Calculated properties

Within DFT (r2SCAN), C diffusion in W (bulk) (remark: this method missed its lab check) is found to have a relative energy of substitutional C, referenced to the most stable C state there of 1.44 eV and a ΔE(C_i) relative to the most stable C state there of 0.00 eV.

Within RPBE, C diffusion along the coincidence interface of Ru(0001) with N-terminated WC-type TaN(0001) (matched at 16:13 surface cells, rotated by 13.9°, TaN strained by 2.2% and 2.2%) (remark: the same calculation in r2SCAN missed its lab check; an idealized interface) is found to have a relative energy of substitutional C, referenced to the most stable C state there of 0.34 eV and a ΔE(C_i) relative to the most stable C state there of 0.00 eV.

Within RPBE, C diffusion along a Σ9 symmetric tilt grain boundary in bcc Mo with (114) boundary plane and [1-10] tilt axis (remark: the same calculation in r2SCAN missed its lab check) is found to have a relative energy of substitutional C, referenced to the most stable C state there of 2.26 eV and a ΔE(C_i) relative to the most stable C state there of 0.00 eV.